Computed values

## SnCdBa4As4 [Cm, no. 8]
DFT (LDA) results
remark: doubtful: it includes the strain energy of another functional's geometry
energy of mixing from Ba2CdAs2 and Ba2SnAs2 in the Cmc21 structure: 44.38 meV/atom